crystal, system, method, remark, result
free-standing slab model of the anatase (I41/amd) TiO2 (101) surface containing 4 cation layers, "2×1 supercell, 4 H2O adsorbed on each surface per 39 Å² cell", r2SCAN+rVV10, not checked against measurements; these methods wrongly put other TiO2 phases below rutile, "E − E(bulk P42/mnm rutile + free H2O) at 0 K -224.5 meV per cation; relative energy of the corresponding bulk phase (bulk rutile, P42/mnm, taken as zero) -4.3 meV per cation"
free-standing rutile (P42/mnm) GeO2(101) slab with 6 cation layers, "2×1 supercell, 1 H2O adsorbed on each surface per 46 Å² cell", one-shot HSE06 on r2SCAN+rVV10 orbitals and geometries, not checked against measurements, E − E(bulk P42/mnm rutile + free H2O) at 0 K 279.5 meV per cation